Calculated properties

When Pca2₁ Hf0.25Zr0.75O2 with 6.25% Si on the cation sites (0 GPa, one Zr23Hf7Si2O64 quasirandom supercell, spatially uniform +P to −P switching, tetragonal pathway) is calculated with r²SCAN+rVV10 (remark: this method missed its lab check; a more distorted form of the stress-free polar phase is lower; the path passes a structure below both polar states; real films switch at far lower fields), the intrinsic coercive field from the path's steepest slope (forward) is 11.5 MV/cm and the intrinsic coercive field from the path's steepest slope (backward) is 10.1 MV/cm.

When polar orthorhombic (Pca21) Hf0.5Zr0.5O2 with Al on 6.25% of the cation sites and F on 3.12% of the anion sites (stress-free, one quasi-random Hf15Zr15Al2O62F2 cell, uniform polarization reversal through the tetragonal structure) is calculated with r²SCAN+rVV10 (remark: this method missed its lab check; the tetragonal structure is distorted; real films switch at far lower fields), the intrinsic coercive field from the path's steepest slope (forward) is 10.9 MV/cm and the intrinsic coercive field from the path's steepest slope (backward) is 11.0 MV/cm.

When Pca2_1 Hf0.5Zr0.5O2:La with 6.25% La on the cation sublattice and 1.56% compensating plus 1.56% uncompensated V_O on the O sublattice (unstressed, a single quasi-random Hf15Zr15La2O62 supercell, uniform P reversal in which polar and spacer layers trade places) is calculated with PBEsol (remark: the same calculation in r2SCAN+rVV10 missed its lab check; real films switch at far lower fields), the intrinsic coercive field from the path's steepest slope (forward) is 8.5 MV/cm and the intrinsic coercive field from the path's steepest slope (backward) is 6.0 MV/cm.

When polar orthorhombic (Pca21) Hf0.5Zr0.5O2 with Ti on 12.5% of the cation sites ((001) film at 0% biaxial strain, one quasi-random Hf14Zr14Ti4O64 cell, uniform polarization reversal with the polar and spacer layers swapping roles) is calculated with r²SCAN+rVV10 (remark: this method missed its lab check; real films switch at far lower fields), the intrinsic coercive field from the path's steepest slope (forward) is 12.0 MV/cm and the intrinsic coercive field from the path's steepest slope (backward) is 10.3 MV/cm.

When Pca2₁ HfO2 with 6.25% Ti on the cation sites ((111)-oriented film at -2% epitaxial strain, biaxial, one Hf30Ti2O64 special quasirandom structure, uniform switching in which polar layers become spacers and vice versa) is calculated with PBEsol (remark: the same calculation in r2SCAN+rVV10 missed its lab check; real films switch at far lower fields), the intrinsic coercive field from the path's steepest slope (forward) is 13.2 MV/cm and the intrinsic coercive field from the path's steepest slope (backward) is 11.2 MV/cm.

We ran PBEsol on wurtzite-type GaN with indium substituted on 8.33% of the cation sites (uniform switching path through layered-hexagonal, (0001) film, ε_biax = 0%, one quasirandom Ga44In4N48 cell) (remark: the same calculation in r2SCAN+rVV10 missed its lab check; real films switch at far lower fields) and found that its intrinsic coercive field from the path's steepest slope (forward) is 43.6 MV/cm and its intrinsic coercive field from the path's steepest slope (backward) is 43.5 MV/cm.

When erbium-doped ZrO2 in the polar Pca2_1 phase, Er on 6.25% of cation sites with compensating V_O on 1.56% of O sites ((111) thin film, in-plane biaxial strain 0%, one Zr30Er2O63 quasirandom supercell, homogeneous ferroelectric switching along the Pbcm path in which O²⁻ penetrates the cation planes) is calculated with LDA (remark: the same calculation in r2SCAN+rVV10 missed its lab check; real films switch at far lower fields), the intrinsic coercive field from the path's steepest slope (forward) is 17.1 MV/cm and the intrinsic coercive field from the path's steepest slope (backward) is 15.7 MV/cm.

When (Mg, Sn)-codoped w-GaN with Mg on 25% and Sn on 25% of cation sites (fully relaxed, one Ga24Mg12Sn12N48 SQS, uniform switching through the layered hexagonal (P6_3/mmc) structure) is calculated with LDA (remark: the same calculation in r2SCAN+rVV10 missed its lab check; real films switch at far lower fields), the intrinsic coercive field from the path's steepest slope (forward) is 28.0 MV/cm and the intrinsic coercive field from the path's steepest slope (backward) is 27.0 MV/cm.

We ran PBEsol on (Mg, Si)-codoped w-AlN with Mg on 16.7% and Si on 16.7% of cation sites (uniform switching path through layered-hexagonal, (0001) film, ε_biax = +3%, one quasirandom Al32Mg8Si8N48 cell) (remark: the same calculation in r2SCAN+rVV10 missed its lab check; real films switch at far lower fields) and found that its intrinsic coercive field from the path's steepest slope (forward) is 22.6 MV/cm and its intrinsic coercive field from the path's steepest slope (backward) is 22.7 MV/cm.

We ran r2SCAN on wurtzite ZnO:Li (8.33% of cation sites) with compensating O vacancies (4.17% of O sites) (fully relaxed, one Zn44Li4O46 SQS, uniform switching through the layered hexagonal (P6_3/mmc) structure) (remark: the same calculation in r2SCAN+rVV10 missed its lab check; real films switch at far lower fields) and found that its intrinsic coercive field from the path's steepest slope (forward) is 17.0 MV/cm and its intrinsic coercive field from the path's steepest slope (backward) is 16.0 MV/cm.

We ran PBEsol on Sr,Nb-codoped polar orthorhombic ZrO2 (Pca2₁) with 6.25% Sr and 12.5% Nb on the cation sites (0 GPa, one Zr26Nb4Sr2O64 quasirandom supercell, spatially uniform +P to −P switching, tetragonal pathway) (remark: the same calculation in r2SCAN+rVV10 missed its lab check; the tetragonal structure is distorted; real films switch at far lower fields) and found that its intrinsic coercive field from the path's steepest slope (forward) is 7.5 MV/cm and its intrinsic coercive field from the path's steepest slope (backward) is 12.9 MV/cm.

When Pca2₁ Hf0.5Zr0.5O2 with 6.25% Sn on the cation sites (Hf15Zr15Sn2O64 SQS (one configuration), (001) film strained biaxially by 0%, collective polarization reversal, o-t-o path) is calculated with r2SCAN (remark: the same calculation in r2SCAN+rVV10 missed its lab check; real films switch at far lower fields), the intrinsic coercive field from the path's steepest slope (forward) is 14.8 MV/cm and the intrinsic coercive field from the path's steepest slope (backward) is 14.4 MV/cm.

When polar orthorhombic (Pca21) ZrO2 with Sr on 6.25% of the cation sites and compensating vacancies on 3.12% of the O sites ((111) film at 0% biaxial strain, one quasi-random Zr30Sr2O62 cell, uniform polarization reversal with oxygen crossing the cation planes, through Pbcm) is calculated with r²SCAN+rVV10 (remark: this method missed its lab check; real films switch at far lower fields), the intrinsic coercive field from the path's steepest slope (forward) is 16.0 MV/cm and the intrinsic coercive field from the path's steepest slope (backward) is 14.9 MV/cm.

We ran r2SCAN on wurtzite AlN with In on 12.5% of the cation sites and Y on 12.5% of the cation sites (stress-free, one quasi-random Al36In6Y6N48 cell, uniform polarization reversal through the layered hexagonal structure) (remark: the same calculation in r2SCAN+rVV10 missed its lab check; real films switch at far lower fields) and found that its intrinsic coercive field from the path's steepest slope (forward) is 29.9 MV/cm and its intrinsic coercive field from the path's steepest slope (backward) is 29.7 MV/cm.

When erbium-doped Hf0.5Zr0.5O2 in the polar Pca2_1 phase, Er on 6.25% of cation sites with compensating V_O on 1.56% of O sites (Hf15Zr15Er2O63 SQS (one configuration), (111) film strained biaxially by 0%, collective polarization reversal, o-t-o path) is calculated with LDA (remark: the same calculation in r2SCAN+rVV10 missed its lab check; real films switch at far lower fields), the intrinsic coercive field from the path's steepest slope (forward) is 9.6 MV/cm and the intrinsic coercive field from the path's steepest slope (backward) is 8.9 MV/cm.

When magnesium-doped Hf0.25Zr0.75O2 in the polar Pca2_1 phase, Mg on 6.25% of cation sites with compensating V_O on 3.12% of O sites (zero pressure, single Zr23Hf7Mg2O62 SQS realization, uniform (no nucleation or domain walls) switching via Pbcm with through-plane O displacement past the cations) is calculated with LDA (remark: the same calculation in r2SCAN+rVV10 missed its lab check; real films switch at far lower fields), the intrinsic coercive field from the path's steepest slope (forward) is 19.9 MV/cm and the intrinsic coercive field from the path's steepest slope (backward) is 14.2 MV/cm.